orthorhombic ScSnGe2 (Cmcm, orthorhombic) | DFT-r2SCAN | crystal density 6.232 g/cc | mean nearest-neighbour distance 2.786 Å | unit-cell parameter a 5.962 Å | cell length b 10.12 Å | lattice parameter c 5.459 Å | average nearest-neighbor distance around Ge (CN = 12) 3.105 Å
monoclinic Hf2PtSe4S2 (Cm, monoclinic) | HSE06+D3 | crystal density 7.337 g/cc | mean nearest-neighbour distance 2.510 Å | unit-cell parameter a 18.49 Å | cell length b 3.687 Å | lattice parameter c 6.192 Å | angle β between the conventional lattice vectors a and c 91.96 °
tetragonal KAuGa2Te4 (I-4, tetragonal) | DFT-r2SCAN | crystal density 5.554 g/cc | mean nearest-neighbour distance 2.737 Å | unit-cell parameter a 7.166 Å | lattice parameter c 10.32 Å | average nearest-neighbor distance around Au (CN = 4) 2.865 Å | average nearest-neighbor distance around K (CN = 4) 3.298 Å
RuPd3Si3Ge (Pm) | DFT-r2SCAN | crystal density 8.152 g/cc | mean nearest-neighbour distance 2.430 Å | unit-cell parameter a 5.698 Å | cell length b 3.237 Å | lattice parameter c 6.375 Å | angle β between the conventional lattice vectors a and c 90.06 °